Calculated properties

At the ωB97M-V//ωB97X-D3(BJ) level, the gas-phase dissociation n-C3F7OCF=CF2 → CF3CF2CFOCFCF2 + F (parent molecule: perfluoro(propyl vinyl ether)) (remark: not checked against measurements) shows a BDE(0 K) of 5.19 eV. According to ωB97M-V//ωB97X-D3(BJ), the gas-phase dissociation NiMe → Ni + CH3 (remark: not checked against measurements; the double hybrid and the other functionals disagree) has a BDE(0 K) of 2.62 eV. At the ωB97M-V//ωB97X-D3(BJ) level, the gas-phase dissociation Zn(MeCp)2 → Zn(MeCp) + MeCp (remark: not checked against measurements) shows a BDE(0 K) of 2.50 eV. According to CCSD(T)//ωB97X-D3(BJ), the gas-phase dissociation BrF4 → BrF3 + F (remark: not checked against measurements) has a BDE(0 K) of 0.99 eV.